Calculated properties

a-SiO2 with a surface OH coverage of 4.1 per nm², reaction [C2H3O2]* + RuCp2 → C5H5* + [C2H3O2]Ru(C5H5) (RuCp2 = bis(cyclopentadienyl)ruthenium) at a full inhibitor layer of acetic acid (bound by AcOH + OH* → C2H3O2* + H2O; 3.4 per nm²), less one molecule per cell,, 1.45 nm² cell, gas at 10 Pa by transition-state theory on ωB97M-V//r²SCAN+rVV10 (remark: not checked against measurements; from a constrained structure, not a true saddle; one patch of a glass that a learned potential made; the slab has a lower form; with estimated vibrations) → log10 of the net rate per site in s⁻¹, ignoring competing reactions (150 °C) -31.9, log10 of the net rate per site in s⁻¹, ignoring competing reactions (250 °C) -25.9, log10 of the net rate per site in s⁻¹, ignoring competing reactions (350 °C) -21.9
amorphous Al2O3 with 7.2 OH per nm², reaction C4H7O2* + H* → C3H8 + CO2* at a full inhibitor layer of butanoic acid (bound by nPrCOOH + OH* → C4H7O2* + H2O; 4.5 per nm²), 1.11 nm² cell by transition-state theory on optB88-vdW//r²SCAN+rVV10 (remark: r2SCAN+rVV10 missed its lab check on layers' densities and losses; a product that is written as adsorbed lies loose; one patch of a glass that a learned potential made; other bonds change too; the loss may only thin the layer; the slab has a lower form; with estimated vibrations) → log10 of the net rate per site in s⁻¹, ignoring competing reactions (150 °C) -14.8, log10 of the net rate per site in s⁻¹, ignoring competing reactions (250 °C) -9.4, log10 of the net rate per site in s⁻¹, ignoring competing reactions (350 °C) -5.8, log10 of the net rate per site in s⁻¹, ignoring competing reactions (450 °C) -3.2
bare (0001) face of ruthenium, reaction Hf(OiPr)4 → C12H27HfO4* + H* (by C-H scission; Hf(OiPr)4 = tetraisopropoxohafnium) at a full inhibitor layer of butanethiol (bound by BuSH → C4H9S* + ½ H2; 5.7 per nm²), 1.57 nm² cell, gas at 10 Pa by transition-state theory on r²SCAN+rVV10 (remark: not checked against measurements; from a constrained structure, not a true saddle; the final products' energy is unknown; the inhibitors move aside, over an unknown barrier; with estimated vibrations) → log10 of the net rate per site in s⁻¹, ignoring competing reactions (150 °C) -36.4, log10 of the net rate per site in s⁻¹, ignoring competing reactions (250 °C) -30.3, log10 of the net rate per site in s⁻¹, ignoring competing reactions (350 °C) -26.2
β-Si3N4(0001) surface with OH and NH densities of 6.0 and 6.0 nm⁻², respectively, reaction O-H* + RuCp2 → O-Ru(C5H5)* + CpH (RuCp2 = bis(cyclopentadienyl)ruthenium), 1.50 nm² cell, gas at 10 Pa by transition-state theory on ωB97M-V//r²SCAN+rVV10 (remark: r2SCAN+rVV10 missed its lab check on sticking probabilities; the slab has a lower form) → log10 of the net rate per site in s⁻¹, ignoring competing reactions (150 °C) -20.1, log10 of the net rate per site in s⁻¹, ignoring competing reactions (250 °C) -15.3, log10 of the net rate per site in s⁻¹, ignoring competing reactions (350 °C) -12.3, log10 of the net rate per site in s⁻¹, ignoring competing reactions (450 °C) -10.4
a-HfO2 with a surface OH coverage of 6.7 per nm², reaction C3H7Cl2OSi* + H2O → C3H8Cl2OSi + OH* at a full inhibitor layer of trichloro(propyl)silane (bound by Si(nPr)Cl3 + H* → SiC3H7Cl2* + HCl; 2.5 per nm²), 1.19 nm² cell, gas at 10 Pa by transition-state theory on rev-vdW-DF2//r²SCAN+rVV10 (remark: r2SCAN+rVV10 missed its lab check on layers' densities and losses; one patch of a glass that a learned potential made; the loss may only thin the layer) → log10 of the net rate per site in s⁻¹, ignoring competing reactions (150 °C) -3.2, log10 of the net rate per site in s⁻¹, ignoring competing reactions (250 °C) -2.5, log10 of the net rate per site in s⁻¹, ignoring competing reactions (350 °C) -2.0, log10 of the net rate per site in s⁻¹, ignoring competing reactions (450 °C) -1.7
clean TiN (100) facet, reaction MoO2Cl2 → MoO2Cl* + Cl* at a full inhibitor layer of benzotriazole (bound by benzotriazole → C6H4N3* + ½ H2; 5.0 per nm²), 1.78 nm² cell, gas at 10 Pa by transition-state theory on optB88-vdW//r²SCAN+rVV10 (remark: not checked against measurements; its electronic state is in doubt; the product can fall back, so it assumes a further step that takes 1 s; with estimated vibrations) → log10 of the net rate per site in s⁻¹, ignoring competing reactions (250 °C) -25.9, log10 of the net rate per site in s⁻¹, ignoring competing reactions (400 °C) -20.7, log10 of the net rate per site in s⁻¹, ignoring competing reactions (550 °C) -19.0
bare (110) face of tungsten, reaction [C4H9O3P]H* + HfCp2Me2 → [C4H9O3P]Hf(C5H5)2Me* + CH4 (HfCp2Me2 = bis(cyclopentadienyl)dimethylhafnium) at a full inhibitor layer of butylphosphonic acid (bound by BuPO3H2 → PC4H10O3* + ½ H2; 5.4 per nm²), less one molecule per cell,, 1.48 nm² cell, gas at 10 Pa by transition-state theory on rev-vdW-DF2//r²SCAN+rVV10 (remark: not checked against measurements; its electronic state is in doubt; the reference layer relaxed to a lower form; with estimated vibrations) → log10 of the net rate per site in s⁻¹, ignoring competing reactions (150 °C) -22.1, log10 of the net rate per site in s⁻¹, ignoring competing reactions (250 °C) -18.6, log10 of the net rate per site in s⁻¹, ignoring competing reactions (350 °C) -16.3
bare Cu(111), reaction [I]* + Ru(EtCp)2 → EtCp* + [I]Ru(EtCp) (Ru(EtCp)2 = bis(ethylcyclopentadienyl)ruthenium) at a full inhibitor layer of iodoethane (bound by EtI → C2H5* + I*; 2.7 per nm²), less one molecule per cell,, 1.48 nm² cell, gas at 10 Pa by transition-state theory on r²SCAN+rVV10 (remark: not checked against measurements; an unconfirmed saddle; with estimated vibrations) → log10 of the net rate per site in s⁻¹, ignoring competing reactions (150 °C) -27.2, log10 of the net rate per site in s⁻¹, ignoring competing reactions (250 °C) -21.5, log10 of the net rate per site in s⁻¹, ignoring competing reactions (350 °C) -17.6